BaSi₂ [P6/mmm] / RPA@r²SCAN (remark: doubtful: it includes the strain energy of another functional's geometry) / total energy with respect to the P3̄m1 structure 42.05 meV atom⁻¹
La2O3 [R-3] / BEEF-vdW / total energy with respect to the P3̄m1 structure 76.08 meV atom⁻¹
Hf₂N [Pnnm] / SevenNet-0 (machine-learned potential) / total energy with respect to the P3̄m1 structure 59.85 meV atom⁻¹